Simulation summary

Task: estimate the optB88-vdW//rev-vdW-DF2 result for Co(iPr-dad)2 adsorbed on Si-terminated CoSi2(111) precovered with 6.1 Co per nm² (1.49 nm² cell, iPr-dad: 1,4-diisopropyl-1,4-diazabutadiene) (remark: the same calculation in rev-vdW-DF2 missed its lab check on clean surfaces).
Answer: ΔE_ads (negative for stable adsorption) -3.43 eV